With GGA-PBEsol, we obtain for monoclinic Al6P4AsSb (space group Pm) a calculated largest Eg near the Fermi energy of 0.529 eV and a calculated gap between the highest occupied and lowest unoccupied levels of 0.529 eV.
Calculations on Si8SeS3 (space group Cm) with r2SCAN meta-GGA (remark: doubtful: it includes the strain energy of another functional's geometry) yield a mixing energy relative to Si2Se and Si2S in the Cmcm structure of -0.028 meV atom⁻¹.
With r2SCAN meta-GGA, we obtain for the (100) facet of tetragonal UOS (uranium(IV) oxysulfide) (space group P4/nmm) (3.7 Å film) (remark: doubtful) a DOS near EF (about ±0.2 eV) of 0.426 states/eV per atom and a spin polarization ratio near the Fermi energy of 100 %.
Calculations on VRh5 (space group Amm2) with HSE06 hybrid DFT yield a DOS near EF (about ±0.4 eV) of 0.843 states/eV per atom.